Task: estimate the DFT (PBEsol) result for Co2LiIO6 (R3, rhombohedral) (+0.75% equibiaxial strain in (10-10)).
Answer: energy relative to the unstrained structure 0.621 meV atom⁻¹ and direction-averaged in-plane stress σip (positive for tension) 1.663 GPa

Task: estimate the SevenNet-0 (machine-learned potential) result for the yttrium sulfide Y8S3 (R-3m, rhombohedral).
Answer: single-crystal elastic constant C44 12.79 GPa, polycrystalline Poisson's ratio ν (Hill average) 0.390, longitudinal acoustic velocity (polycrystalline average) 4.058 km s⁻¹, polycrystalline shear wave velocity 1.726 km s⁻¹ and ΘD (elastic) 193.7 K

Task: estimate the MACE-MPA-0 (machine-learned potential) result for Pd8Li (I4/mmm) (on the lattice of Pd8Cu).
Answer: bulk modulus K 125 GPa

Task: estimate the DFT (r2SCAN) result for Sb4SSe5 (C2/m) (-1.2% biaxial strain in the (001) plane).
Answer: density of states within about 0.2 eV of the Fermi energy 0.122 states/eV per atom, energy relative to the unstrained structure 1.117 meV atom⁻¹ and direction-averaged in-plane stress σip (positive for tension) -0.474 GPa

Task: estimate the mBEEF result for C (Fd-3m, cubic).
Answer: energy relative to the C2/m phase -218.4 meV atom⁻¹

Q: What does DFT (LDA) give for Al10Ni2NbTaTi2 (I4/mmm, tetragonal)?
A: The theoretical energy gap is 0.0 eV.

Task: estimate the DFT (PBEsol) result for KSbSeTe (R3m, rhombohedral).
Answer: electron effective mass m* 0.15 mₑ

Q: What does HISS give for the strontium iron niobium oxide Sr2FeNbO6 (C2/m, monoclinic) (under uniaxial strain of +2.4% in the [010] direction) (remark: not the ground state)?
A: The magnetic moment per atom is 0.5 μB/atom.

Q: What does DFT (PBEsol) give for the Nb-W-Mo-Co compound NbWMoCo5 (Amm2, orthorhombic)?
A: The cell length a is 4.172 Å, the cell length b is 5.190 Å, the lattice constant c is 8.982 Å, the mass density is 11.39 g cm⁻³ and the mean nearest-neighbor separation is 2.497 Å.

Task: estimate the DFT (LDA) result for Al3N2As (Cmc21) (+2.25% biaxial strain in the (001) plane).
Answer: electron effective mass m* 0.33 mₑ

Q: What does hybrid DFT (HSE06) give for the lithium oxide Li2O (Pnma, orthorhombic) (+1.5% equibiaxial strain in (100))?
A: The electron effective mass m* is 0.76 mₑ.

Q: What does DFT (PBEsol) give for the lithium ruthenium oxide LiRuO3 (R-3c, rhombohedral)?
A: The mean atomic volume is 10 A^3/atom.

Task: estimate the rev-vdW-DF2 result for Cr2S2ClI (Pmm2, orthorhombic).
Answer: cell length a 3.554 Å, cell length b 4.701 Å, lattice constant c 8.084 Å, mass density 4.063 g cm⁻³ and mean nearest-neighbor separation 2.436 Å

Task: estimate the HISS result for ScMnGe (Pnma) (remark: not the ground state).
Answer: density of states within about 0.4 eV of the Fermi energy 0.317 states/eV per atom, spin polarization P close to the Fermi level -76.22 %, highest spin moment of any atom 4.298 μ_B and energy relative to the P-62m phase -0.01 meV atom⁻¹

Task: estimate the DFT (r2SCAN) result for the Mn-Ag compound MnAg3 (P4/nmm, tetragonal).
Answer: magnetic moment per atom 1.0 μB/atom

Task: estimate the HISS result for the Ta-Fe compound Ta3Fe (Pm-3n, cubic).
Answer: density of states within about 0.2 eV of the Fermi energy 0.487 states/eV per atom, modulus of rigidity (Hill average) 52.33 GPa, Young's modulus E in the Hill approximation 146.6 GPa, single-crystal elastic constant C11 438.3 GPa, single-crystal elastic constant C12 151.6 GPa and single-crystal elastic constant C44 22.43 GPa